Simulation summary

monoclinic Ga2B3N3As2 in Cm, Ge replacing As (GeAs) (3-fold site), dopant: Ge, 16.7%; r²SCAN+SOC; density of states within about 0.4 eV of the Fermi energy: 0.062 states/eV per atom
tetragonal Sc3CuAl2 in P4/mmm, (101)-oriented surface, 6.1-Å-thick slab; HISS (remark: doubtful: it includes the strain energy of another functional's geometry); γ_surf: 1.56 J m⁻²